DFT results

Sr2CaPd6Pt3 (R-3m) by r2SCAN -> plasma frequency 2.78 eV, rms Fermi velocity 2.67 ×10⁵ m/s, resistivity times mean free path 20.3 ×10⁻¹⁶ Ω m², lowest plasma frequency 2.47 eV, highest plasma frequency 2.92 eV, resistivity times mean free path along best axis 18.7 ×10⁻¹⁶ Ω m²
SrIrPdAl5 (Imm2) by r2SCAN -> plasma frequency 4.73 eV, rms Fermi velocity 6.40 ×10⁵ m/s, resistivity times mean free path 14.8 ×10⁻¹⁶ Ω m², lowest plasma frequency 3.75 eV, highest plasma frequency 5.56 eV, resistivity times mean free path along best axis 11.0 ×10⁻¹⁶ Ω m²